First-principles data

r²SCAN+rVV10 run on pristine Mo(110), gain peak (mostly the umbrella of CH3 bonded to three Mo) in the infrared difference spectrum (after less before, reacting groups only, field normal to the surface, 20 cm-1 line width) of the step NMe2* → NMe* + CH3* (earlier: NMe2 is adsorbed alone), 1.1 nm² cell (remark: not checked against measurements; the product may have lower forms) finished: IR intensity gain per cell, expressed as a single line of equal peak height = 17 km/mol
hybrid DFT (HSE06) run on monoclinic HfO2 (space group P21/c), Ba on Hf's site next to S on O's site, charge -1, spin 1/2, on the O site with 3 Hf at a mean 2.08 Å, about C1 symmetry, nucleus: Hf with 7 O at 2.05 to 2.29 Å, 3.39 Å from the atom with the most spin (remark: this charge is never the stable one; the isotropic part lacks core polarization) finished: isotropic component of the ¹⁷⁷Hf hyperfine tensor = -9.28 MHz, ¹⁷⁷Hf anisotropic hyperfine parameter b (A∥ = a + 2b) = -0.34 MHz
DFT (r2SCAN) run on amorphous indium zinc oxide with an atomic In:Zn ratio of 5:1, O atom (neighbours In at 2.12 Å (which has 5 O), In at 2.17 Å (5 O), In at 2.22 Å (6 O)), defect-free, quenched sample 6 (remark: not checked against measurements; a learned potential made the glass) finished: initial-state O 1s core-level binding energy shift relative to the O average in the defect-free film = 0.33 eV
PBE0-D3(BJ)/SMD//B3LYP-D4 run on aqueous oxidation of the Ge-Ge bond of Ge(OGeH3)2(GeH3)-GeH3 (a cluster model of germanium under its native oxide) by HO2⁻, 3 further explicit waters, etchant at 1 mol/L, multistep oxidation (remark: this method missed its lab check; ωB97M-V's barriers for Ge and SiGe are far above those from measured etch rates) finished: ΔG‡ at 25 °C (maximum rise in G from the reactants or any prior minimum) = 62.6 kJ mol⁻¹, log10 of the per-bond transition state theory rate in s⁻¹ at 25 °C in 1 M etchant = 1.8
DFT (r2SCAN) run on Ru at the coherent interface of Rh(111) with Ru(0001), substituting for Rh 3.3 Å from the interface plane, one solute atom per 0.75 nm², matched at 1:1 surface cells, rotated by 0°, Ru strained by -0.6% and -0.6% (remark: not checked against measurements; an idealized interface, with no sites tried inside the Ru) finished: dopant or impurity segregation energy, bulk Rh substitutional site as zero (negative if trapped) = 0.08 eV
harmonic transition-state theory on optB88-vdW//rev-vdW-DF2 run on RuH2(PF3)4* ⟶ RuH(PF3)4* + H* dissociation on the mixed Ru/Si-terminated (110) facet of RuSi (CsCl type) (remark: the same calculation in rev-vdW-DF2 missed its lab check on barriers) finished: log10 of the reaction probability per incident gas molecule at 300 °C = -0.3
DFT (PBEsol) run on a-SiO2 (4.1 OH/nm²), band of the antisymmetric Si-Cl stretch of Cl bonded to Si (the lower in wavenumber of 2 such; one mode per cell) at the reacting site after the step O-H* + SiCl4 → O-SiCl3* + HCl, 1.5 nm² cell (remark: such values missed their lab check in r2SCAN+rVV10; one small patch, and a learned potential made the glass; another conformer than in r2SCAN+rVV10; the product may have lower forms) finished: harmonic frequency ω = 582 cm⁻¹
hybrid DFT (HSE06) run on hafnium zirconium oxide HfZrO4 (space group Pc, no. 7), nitrogen–scandium defect pair (N_O–Sc_Hf), polar orthorhombic phase, Hf and Zr in alternate (001) planes, charge +3, spin 1/2, on the O site with 2 Hf and 1 Zr at a mean 2.11 Å, about C1 symmetry, nucleus: Zr with 7 O at 2.09 to 2.31 Å, 3.06 Å from the atom with the most spin finished: quadrupole interaction constant eQV_zz/h for zirconium-91 = -43.0 MHz, electric field gradient asymmetry parameter = 0.50, net unpaired spin inside the atomic Voronoi polyhedron = 0.010 electrons, integrated s spin density inside the atomic PAW sphere = 0.003 electrons, p contribution to the site's PAW-sphere spin magnetisation = 0.002 electrons, integrated d spin density inside the atomic PAW sphere = 0.004 electrons
DFT (PBEsol) run on zirconium carbide ZrC (space group Fm-3m, no. 225), in tension along [100], other stresses relaxed (remark: not checked against measurements; in r2SCAN an instability sets in before the peak) finished: ε_eng at peak tensile stress = 20 %
PBEsol on HSE06 geometries run on bixbyite In2O3, molybdenum–nitrogen defect pair (Mo_In–N_O), charge +1, spin 1/2, on the In site with 6 O at a mean 2.19 Å, about C1 symmetry, nucleus: In with 6 O at 2.12 to 2.27 Å, 3.37 Å from the atom with the most spin (remark: not a gapped ground state in this method) finished: e²Qq/h of ¹¹⁵In = 112 MHz, net unpaired spin inside the atomic Voronoi polyhedron = 0.012 electrons
PBEsol on rescaled r²SCAN geometries run on intermetallic Al3Hf (space group I4/mmm, no. 139), freestanding NW (wire axis ∥ [100], D = 1.05 nm), D022 structure, 20 atoms per repeat, as Al15Hf5 (remark: not checked against measurements; partly reconstructed from the ideal cut) finished: energy per atom relative to the bulk crystal at 0 K = 0.797 eV atom⁻¹, excess energy per unit nominal surface area at 0 K = 1.98 J m-2
hybrid DFT (HSE06) run on monoclinic ZrO2 (space group P21/c), Nb on Zr's site next to interstitial F, charge +1, spin 1/2, about C1 symmetry, nucleus: Zr with 7 O at 2.07 to 2.26 Å, 2.2 Å from the atom with the most spin (remark: a lower, rearranged state exists; the isotropic part lacks core polarization) finished: axial hyperfine parameter b of ⁹¹Zr (defined by A∥ = a + 2b) = 0.57 MHz
PBEsol on HSE06 geometries run on cation-terminated In0.5Ga0.5As(001) capped with Al2O3, O vacancy (charge 0; 1.7 Å into the amorphous Al2O3 from the interface; nearest its centre are O at 1.6 Å, Al at 1.7 Å and Al at 1.9 Å) in a stack (remark: atoms' shifts narrowly missed their lab check; one small model of the interface; the alloy is an ordered stand-in; includes a wider rearrangement of the stack; its carriers may lie in a trap of the stack's own) finished: initial-state Al 2p binding energy shift due to the defect, for a single atom 2.4 Å from the defect centre = 0.22 eV, initial-state O 1s binding energy shift due to the defect, for a single atom 2.5 Å from the defect centre = 0.47 eV, defect-induced initial-state O 1s binding-energy shift for one atom 2.8 Å from the defect center (lower-valued of 2 site types at that distance) = 0.53 eV, initial-state O 1s core-electron binding energy shift (ΔCEBE) induced by the defect on one atom lying 2.8 Å from its centre, the higher in value of 2 classes at that radius = 0.77 eV, initial-state Ga 2p binding energy shift due to the defect, for a single atom 2.8 Å from the defect centre = -0.39 eV, initial-state Al 2p binding energy shift due to the defect, for a single atom 3.2 Å from the defect centre = 1.16 eV
HSE06-D3(BJ)//r²SCAN+rVV10 with a ωB97M-V cluster correction run on H-Ge(111) surface with each top Ge atom singly terminated, etch step (*Ge)SiBr3 + HF(g) + H2O(g) → *GeH + H2O(g) + SiBr3F(g) (HF breaking the last Si-Ge back bond, with H2O as the proton's relay), 1.25 nm² cell (remark: not checked against measurements) finished: co-adsorption energy of the two reactant molecules (negative if bound) = -0.72 eV, ΔE (separated reactants → separated products) = -0.54 eV, adsorbed product complex energy with respect to the isolated reactants = -1.09 eV, ΔE for desorbing both volatile reaction products = 0.55 eV
ωB97M-V/SMD//B3LYP-D4 run on aqueous H2O2 + NH3 oxidation of the Si–H bond of SiH3-H, 3 further explicit waters, etchant at 1 mol/L, its parts already together, multistep oxidation (remark: this method missed its lab check) finished: ΔG‡ at 25 °C (maximum rise in G from the reactants or any prior minimum) = 112.0 kJ mol⁻¹, lg(k/s⁻¹) per bond from Eyring theory at 25 °C and c(preassociated etchant) = 1 mol/L = -6.8
LAK on r²SCAN geometries run on a-InGaZnO (In:Ga:Zn = 1:1:2), Zn atom (bonded to 4 O at 1.92 to 2.00 Å), defect-free, quenched sample 8 (remark: such values missed their lab check; a learned potential made the glass; the sign means little, as η is near 1) finished: ⁶⁷Zn NQCC (C_Q) = 14.1 MHz